First-principles data

Task: estimate the r2SCAN result for hexagonal TcCs₂O₃F₃ (P6₃mc, hexagonal).
Answer: energy of formation -2.32 eV per atom

Task: estimate the r2SCAN result for tetragonal LaSCl (P4/nmm, tetragonal).
Answer: energy of formation -2.63 eV per atom

Task: estimate the r2SCAN result for monoclinic Gd₄La₂O₉ (C2/m, monoclinic).
Answer: energy of formation -3.68 eV per atom

Task: estimate the r2SCAN+U result for MnMgSiO₄ olivine.
Answer: energy of formation -2.85 eV per atom

Task: estimate the r2SCAN+rVV10 result for Cd2Zn2PSe2Br (Pc).
Answer: energy of formation -0.63 eV per atom

Task: estimate the r2SCAN+rVV10 result for Mg5Al2Te4Se4 (I-4m2).
Answer: energy of formation -1.03 eV per atom

Q: What does HSE06 give for triclinic V₈Nb₇AsO₃₂ (P1, triclinic)?
A: The energy of formation is -2.63 eV per atom.

Q: What does r2SCAN+rVV10 give for tetragonal Y₁₀CsO₁₀ (I4/mmm, tetragonal)?
A: The energy of formation is -3.02 eV per atom.

Q: What does r2SCAN give for trigonal BaRb₂O₂ (P3̄m1, trigonal)?
A: The energy of formation is -1.70 eV per atom.

Task: estimate the r2SCAN+D4 result for cubic HgN₂O₆ (Pa3̄, cubic).
Answer: energy of formation -0.35 eV per atom

Q: What does r2SCAN give for Zn4GaAlAs2Se4 (Pm)?
A: The energy of formation is -0.74 eV per atom.

Q: What does r2SCAN+U give for Fe2GaV3O12 (P-1)?
A: The energy of formation is -2.13 eV per atom.

Task: estimate the r2SCAN result for ceria (CeO₂).
Answer: energy of formation -3.72 eV per atom
In experiments on CeO2 (Fm-3m), the formation enthalpy is -258.8 kcal/mol (cerianite).

Q: What does r2SCAN give for rhombohedral KNa₃GeNb₂TeO₁₂ (R3, rhombohedral)?
A: The energy of formation is -2.17 eV per atom.

Task: estimate the r2SCAN+rVV10 result for Na2TeO2F4 (P42/mnm).
Answer: energy of formation -2.19 eV per atom

Task: estimate the r2SCAN+rVV10 result for VPO2F6 (P1).
Answer: energy of formation -2.74 eV per atom

Task: estimate the r2SCAN result for monoclinic AlSc₂ZnCuO₆ (P2/m, monoclinic).
Answer: energy of formation -2.86 eV per atom

Q: What does r2SCAN give for cubic AlZnCuNi (F4̄3m, cubic)?
A: The energy of formation is -0.33 eV per atom.

Q: What does r2SCAN give for triclinic V₇BiSr₈K₈O₃₂ (P1, triclinic)?
A: The energy of formation is -2.73 eV per atom.

Task: estimate the r2SCAN result for monoclinic FeB₃ (P2₁/m, monoclinic).
Answer: energy of formation -0.10 eV per atom

Q: What does r2SCAN give for cubic Pd₆La₄O₁₉ (I23, cubic)?
A: The energy of formation is -1.65 eV per atom.

Q: What does r2SCAN+rVV10 give for hexagonal TaB₂?
A: The energy of formation is -0.70 eV per atom.
Experimentally, TaB2 (P6/mmm) has a formation enthalpy of -209.3 kJ/mol (hexagonal).

Q: What does r2SCANh give for trigonal CdPbTeO₆ (P312, trigonal)?
A: The energy of formation is -1.08 eV per atom.

Q: What does r2SCANh give for monoclinic VTaO₅ (P2₁/c, monoclinic)?
A: The energy of formation is -2.75 eV per atom.